Simulation summary

formula  space group  method  E<sub>f</sub> [eV per atom]
YCd2NpO6  R3  r2SCAN+U  -2.6
tetragonal Ag1 Cu2 Y2  P4/mbm  r2SCAN  -0.2
triclinic NiC<sub>8</sub>H<sub>12</sub>S<sub>4</sub>  P-1  r2SCAN+rVV10  -0.1
tetragonal Mg1 Mo1 Nb1 O6  P4<sub>2</sub>nm  r2SCAN+U  -2.6
Sr6In5Sn  Cmmm  r2SCAN  -0.6